compound, space group, functional, result
ZrCo6As4, P-6m2, r2SCAN meta-GGA, mean atoms-in-molecules (AIM) charge on Zr 1.71 e; mean atoms-in-molecules (AIM) charge on Co 0.09 e; mean atoms-in-molecules (AIM) charge on As -0.57 e
In2MnMgBr6, P-1, HSE06 hybrid DFT, largest absolute integrated magnetization in any Mn atomic sphere 4.54 Bohr magnetons
CuGaRhS4, P4122, r2SCAN meta-GGA, band center ε_4d − EF of occupied Rh states -2.63 eV; number of 3p electrons per sulfur atom in filled states 4.5; band center ε_3p − EF of occupied S states -3.27 eV
Ba2Au5Sb3, Ibam, r2SCAN+rVV10, number of 5p electrons per barium atom in filled states 6.0; band center ε_5p − EF of occupied Ba states -13.73 eV; number of 5d electrons per gold atom in filled states 9.7; band center ε_5d − EF of occupied Au states -4.65 eV; number of 5s electrons per antimony atom in filled states 1.8; band center ε_5s − EF of occupied Sb states -9.64 eV
MgLuCsSe3, Cmcm, HSE06 hybrid DFT, calculated smallest valence-to-conduction band separation at the same k-point 3.42 eV; bandgap calculated with spin–orbit coupling (SOC) 3.21 eV; calculated minimum direct band gap with spin-orbit coupling 3.30 eV
Al2AgCr, P4/mmm, r2SCAN meta-GGA, interband part of Im ε(ω) at a photon energy of 0.5 eV 62; interband part of Im ε(ω) at a photon energy of 0.75 eV 56; interband part of Im ε(ω) at a photon energy of 1 eV 37; interband part of Im ε(ω) at a photon energy of 1.25 eV 21; interband part of Im ε(ω) at a photon energy of 1.5 eV 16; interband part of Im ε(ω) at a photon energy of 2 eV 20
Pd2K3RbAs2, Pm, HSE06 hybrid DFT, calculated band gap 0.0 eV
HfGeSe3, Pnma, r2SCAN+rVV10, number of 5d electrons per hafnium atom in filled states 2.7; number of 4s electrons per germanium atom in filled states 1.8; mean energy of the filled germanium 4s states measured from the valence band edge -6.63 eV; number of 4p electrons per germanium atom in filled states 1.9; number of 4p electrons per selenium atom in filled states 4.5; mean energy of the filled selenium 4p states measured from the valence band edge -2.73 eV
cubic double perovskite WCaSr2O6, -, r2SCAN meta-GGA, distance between the nearest tungsten and oxygen atoms 1.91 Å; distance between the nearest calcium and oxygen atoms 2.22 Å; distance between the nearest strontium and oxygen atoms 2.93 Å
CsPdNpSe3, Cmcm, r2SCAN+rVV10, number of 5p electrons per cesium atom in filled states 6.0; band center ε_5p − EF of occupied Cs states -8.52 eV; number of 4d electrons per palladium atom in filled states 9.1; band center ε_4d − EF of occupied Pd states -2.58 eV; number of 6d electrons per neptunium atom in filled states 2.4; number of 5f electrons per neptunium atom in filled states 4.0
Ca2Ba7, P-31m, r2SCAN meta-GGA, atomic volume 63 Å³ per atom
Ba3V2O18P4, P-1, r2SCAN shifted to the HSE06 gap, refractive index at 589 nm at 37° to the c axis 1.87; refractive index n at 50° from [010] (λ = 589 nm) 1.92; n(589 nm) at 29° from the a axis 1.96